Computed values

## SrAu2Ga2 [P4/nmm]
r2SCAN results
Drude plasma frequency: 5.2 eV
rms Fermi velocity √⟨v_F²⟩: 0.75 ×10⁶ m/s
ħω_ln: 6.6 meV
λ-weighted rms phonon frequency √⟨ω²⟩: 10 meV
λ⟨ω²⟩: 70 meV²
phonon energy at which the cumulative electron-phonon coupling λ(ω) reaches half its total: 5.9 meV

## V₂Mo₅ [C2/m, monoclinic]
r2SCAN results
Drude plasma frequency: 7.1 eV
rms Fermi velocity √⟨v_F²⟩: 0.74 ×10⁶ m/s
DOS at E_F summed over both spin channels: 0.52 per eV per atom
λ_e-ph: 0.27
transport electron-phonon coupling constant: 0.27
phonon energy at 50% of the integrated transport EPC strength λ_tr: 28 meV

## SrMg₂Pt [Cmcm, orthorhombic]
PBEsol+SOC results
Drude plasma frequency: 3.7 eV
rms Fermi velocity √⟨v_F²⟩: 0.50 ×10⁶ m/s
DOS at E_F summed over both spin channels: 0.52 per eV per atom
λ_e-ph: 0.25
transport electron-phonon coupling constant: 0.25
phonon energy at 50% of the integrated transport EPC strength λ_tr: 11 meV

## SrPt₃P [P4/nmm, tetragonal]
r2SCAN results
plasma frequency along the a axis: 3.5 eV
plasma energy along the c axis: 4.1 eV